{"formula": "amorphous In-Ga-Zn oxide (In:Ga:Zn = 4:2:3)", "case": "In atom (bonded to 5 O; 3.33 Å from the defect) at an O vacancy holding one H (charge +1; as H on metal; the missing O was bonded to 3 In; nearest metals In at 2.0 Å, In at 2.5 Å, Zn at 2.8 Å, In at 2.9 Å and In at 3.3 Å)", "xc": "LAK on r²SCAN geometries", "remark": "such values missed their lab check, which had only other elements; a learned potential made the glass", "quadrupole coupling constant C_Q of ¹¹⁵In [MHz]": 193}
{"formula": "a-InGaZnO (In:Ga:Zn = 1:1:2) with one O atom replaced by N", "xc": "DD-PBE0", "remark": "a learned potential made the glass; not checked against measurements, and a related check on crystals missed; a single hole may be bound too weakly", "standard deviation over sites of the effective correlation energy U [eV]": 0.45}
{"formula": "OH-terminated a-HfO2 (6.7 OH/nm² before exposure) after taking up 3.3 HF/nm²", "case": "removal of one surface atom as H2O(g), 1.20 nm² cell", "xc": "RPBE//r²SCAN+rVV10", "remark": "not checked against measurements; a rebuilt layer, which a real surface needn't reach; an upper bound; one patch of a glass that a learned potential made", "lowest removal energy found among the sites, with any ligands supplied by the surface [eV]": 0.36}
{"formula": "near-interface O vacancy in Al2O3/GaN(0001)", "case": "1.1 Å into the amorphous Al2O3 from interface 1, the Ga face, (0001), of GaN against Al2O3, total charge 0, reaction: the O vacancy + H2 → 2 H on its cations", "xc": "HISS + transition-state theory with a kT/h prefactor", "remark": "one path at one site in one model; not checked against measurements", "log10 of the ZPE-corrected forward rate constant in s⁻¹ at 125 °C": 7.7, "log10 of the ZPE-corrected forward rate constant in s⁻¹ at 400 °C": 10.0, "common logarithm of the zero-point-corrected back-reaction rate in s⁻¹ at 125 °C": -15.1, "common logarithm of the zero-point-corrected back-reaction rate in s⁻¹ at 400 °C": -3.4}
{"formula": "ferroelectric Pca2_1 Hf0.5Zr0.5O2(001) film sandwiched between Mo(110) electrodes under short-circuit conditions", "case": "8 cation planes thick, ordered alloy, bcc Mo strained to fit the film, abrupt single-domain model, polarization counted from cubic fluorite, with 1 O removed for each outermost cation at its top interface, at the bottom electrode", "xc": "PBEsol with a finer k-mesh on r²SCAN+rVV10 geometries", "remark": "the same calculation in r2SCAN+rVV10 missed its lab check; includes any change in the interface's bonding", "electron barrier with polarization pointing away from the electrode minus that with it pointing toward the electrode [eV]": -0.08}
{"formula": "dissociation step *COOH → *CO + *OH on the (110) facet of IrAl terminated by both Al and Ir", "xc": "RPBE//rev-vdW-DF2", "remark": "not checked against measurements", "ΔEr (each adsorbed species calculated separately) [eV]": -0.81}
{"formula": "IrSi", "sg": "Pnma", "case": "bound H–vacancy pair, with the vacancy on the Si site,, H next to 2 Ir", "xc": "DFT (r2SCAN)", "remark": "not checked against measurements", "interstitial H–vacancy binding energy without zero-point correction (positive = attractive) [eV]": 1.18, "ZPE-corrected binding energy of interstitial hydrogen to the vacancy (positive for attraction) [eV]": 1.13}
{"formula": "a single Mo adatom on Cu(100) with Mn in a quarter of its top layer", "xc": "transition-state theory on PBEsol", "remark": "not checked against measurements; a lower route may have been missed; functionals disagree on its spin; the added element's arrangement is assumed; the prefactor is assumed, and may be tenfold off", "rate per path of the adatom exchange mechanism with a surface-layer atom at 25 °C [s⁻¹]": 0.093, "rate per path of the adatom exchange mechanism with a surface-layer atom at 100 °C [s⁻¹]": 70, "rate per path of the adatom exchange mechanism with a surface-layer atom at 250 °C [s⁻¹]": 140000, "rate per path of the adatom exchange mechanism with a surface-layer atom at 400 °C [s⁻¹]": 1.1e+07}